Computed values

Cs1 Ir2 O6 Ru1 in Cmcm; r²SCAN; enthalpy of formation: -1.03 eV/atom
NiB in Cmcm, (111) surface; RPBE; ΔE_N (RPBE): -0.28 eV
ordered CdGe0.5Si0.5P2(102) surface in I-4; r²SCAN; surface energy σ: 0.79 J/m2
Bi1 La1 O6 Sr1 Zn1 in P2_1; HSE06; calculated Eg (direct): 2.41 eV; calculated E_gap with SO coupling: 2.42 eV
Fe6 O7 in C2; r2SCAN+U+rVV10; largest atomic magnetic moment: 3.63 μB; spontaneous magnetization: 0.00 T; ferromagnetic stabilization energy relative to the lowest competing magnetic order: -91.6 meV per magnetic atom
Cs4Cd6OS7 in P1, neutral Cd vacancy, Cd-rich; r2SCANh; ΔEf: 2.94 eV
ordered Mg0.75Zn0.25Se in P-43m; r2SCAN+rVV10; D_calc: 3.75 g cm⁻³; formation energy ΔEcp relative to the most competing phases: 31 meV/atom; E_coh: 3.52 eV/atom
B2 O7 Si2 in P2_1/c; HSE06; calculated Eg: 8.49 eV
GaV4Te4Se4 in F-43m; r2SCAN+rVV10; net magnetic moment μ: 0.38 μB/atom
BaLa5AlSnN2 in P4/mmm; r²SCAN; shear modulus: 37 GPa; Young's modulus of elasticity: 92 GPa
Cu2V2O7 in Cmcm, (021) surface; r2SCAN+U+rVV10; surface energy σ: 0.44 J/m2
Li4Mg24Zn8Hf3O40 in P1; r²SCAN; calculated Eg (direct): 4.09 eV
Ir1 Os1 P7 Si1 in Pc; r²SCAN; r2SCAN high-frequency relative permittivity: 15.35
ordered GeTe0.4S1.6 in I-4, V_Ge⁰, Ge-rich; r²SCAN; ΔEf: 1.04 eV
TiMo2In2C2 in P63/mmc; r²SCAN; shear modulus: 86 GPa; Young's modulus of elasticity: 220 GPa
6R-TaS2 in R3m; r2SCAN+rVV10 (remark: the magnetic order is undecided); largest atomic magnetic moment: 0.22 μB; spontaneous magnetization: 0.05 T; magnitude of the spin polarisation P at the Fermi energy: 33 %